| Formula | Space group | Case | Theory | Remark | Result |
|---|---|---|---|---|---|
| zincite (zinc(II) oxide) | - | point defect Pd_{Zn}, lowest-energy configuration for each charge state | HSE06 | not checked against measurements | relaxation volume (charge state +1, electron reservoir at the VBM) 6.9 Å^3; relaxation volume in charge state +1 with the Fermi level at the conduction band minimum 9.5 Å^3; biaxial strain coefficient of the formation energy ((001) plane, tensile strain positive) in charge state +1, Fermi energy at the valence-band maximum -85 meV/%; linear coefficient of E_f(ε) for uniaxial stress in the [100] direction, ε > 0 in tension, charge state +1, ε_F at the VBM -24 meV/% |
| wurtzite gallium(III) nitride | P6_3mc | Sc_{Ga}-V_{Ga}, lowest-energy configuration for each charge state | r²SCAN | not checked against measurements | relaxation volume (charge state -2, electron reservoir at the VBM) 7.9 Å^3; relaxation volume in charge state -2 with the Fermi level at the conduction band minimum -3.6 Å^3; biaxial strain coefficient of the formation energy ((001) plane, tensile strain positive) in charge state -2, Fermi energy at the valence-band maximum -164 meV/%; strain sensitivity of the defect formation energy under [100] uniaxial tensile stress, signed minimum over orientations (q = -2, Fermi level at VBM) -71 meV/%; strain coefficient of the formation energy (tension positive) for uniaxial loading along [100] with free lateral relaxation, most positive over orientations, charge -2, Fermi level at E_V -47 meV/% |
| alpha-aluminium oxide | R-3c | Y_{Al}-V_{Al}, lowest-energy configuration for each charge state | HSE06 | not checked against measurements | relaxation volume (charge state -3, electron reservoir at the VBM) 20.2 Å^3; relaxation volume in charge state -3 with the Fermi level at the conduction band minimum -4.4 Å^3; biaxial strain coefficient of the formation energy ((001) plane, tensile strain positive) in charge state -3, Fermi energy at the valence-band maximum -658 meV/%; strain sensitivity of the defect formation energy under [100] uniaxial tensile stress, signed minimum over orientations (q = -3, Fermi level at VBM) -270 meV/%; strain coefficient of the formation energy (tension positive) for uniaxial loading along [100] with free lateral relaxation, most positive over orientations, charge -3, Fermi level at E_V -170 meV/% |
| α-quartz silicon dioxide | - | Al_{Si}-Mg_{Si}, lowest-energy configuration for each charge state | r²SCAN | depends on the cell's size; not checked against measurements | relaxation volume (charge state -1, electron reservoir at the VBM) 25.3 Å^3; relaxation volume in charge state -1 with the Fermi level at the conduction band minimum 10.4 Å^3; biaxial strain coefficient of the formation energy ((001) plane, tensile strain positive) in charge state -1, Fermi energy at the valence-band maximum -172 meV/%; strain sensitivity of the defect formation energy under [100] uniaxial tensile stress, signed minimum over orientations (q = -1, Fermi level at VBM) -111 meV/%; strain coefficient of the formation energy (tension positive) for uniaxial loading along [100] with free lateral relaxation, most positive over orientations, charge -1, Fermi level at E_V -9 meV/% |